Formula	Symmetry	System	Theory	Remark	Formation energy [eV]
La3AgAl3Ge2	P31m	neutral Ag-on-Al antisite, 27-atom cell, from the pure elements	PET-OMAD-S (machine-learned potential)	-	-0.43
Hf3ZrN2	C2/m	neutral H interstitial, 36-atom cell, from the pure elements	r2SCAN+rVV10	doubtful: it includes the strain energy of another functional's geometry	-1.22
Y8As3Te4Se	R-3m	neutral Y interstitial, 32-atom cell, from the pure elements	DFT-PBEsol	-	4.54
GaIn5NAs5	P1	neutral V_In defect (site 3 of 5), relative to the pure elements, supercell of 24 atoms	r2SCAN+rVV10	doubtful	3.35
In2Zn2Au4Ca3	P-3m1	neutral Zn_i defect, relative to the pure elements, supercell of 33 atoms	DFT-HSE06	doubtful: it includes the strain energy of another functional's geometry	0.06
SnCdAg2S2Se2	C2	neutral S_Sn defect, relative to the pure elements, supercell of 32 atoms	rev-vdW-DF2	doubtful: it includes the strain energy of another functional's geometry	2.59
Zn3SSeTe	Pm	neutral V_Se defect (site 1 of 2), relative to the pure elements, supercell of 24 atoms	AM05	doubtful: it includes the strain energy of another functional's geometry	3.50
Cd3Mg3Se4Te2	P1	neutral V_Te defect (next to 2 Cd and 2 Mg), relative to the pure elements, supercell of 24 atoms	vdW-DF3-opt1	doubtful: it includes the strain energy of another functional's geometry	2.37